Calculations on MoO2Cl2 adsorbed on a full inhibitor layer of dichlorodimethylsilane (bound by SiMe2Cl2 + H* → SiC2H6Cl* + HCl; 2.8 per nm²) on amorphous SiO2 film surface with an areal OH density of 4.1/nm² (1.45 nm² surface unit cell) with ωB97M-V//r²SCAN+rVV10 (remark: not checked against measurements; one patch of a glass that a learned potential made; the slab has a lower form) yield a ΔE_ads for the molecularly adsorbed state (negative = stable) of -0.47 eV.

With r²SCAN+rVV10, we obtain for tetraisopropoxohafnium adsorbed on a full inhibitor layer of bis(dimethylamino)dimethylsilane (bound by SiMe2(NMe2)2 → SiC4H12N* + C2H6N*; 1.3 per nm²) on bare (110) face of tungsten (1.48 nm² surface unit cell) (remark: not checked against measurements) a ΔE_ads for the molecularly adsorbed state (negative = stable) of -0.97 eV.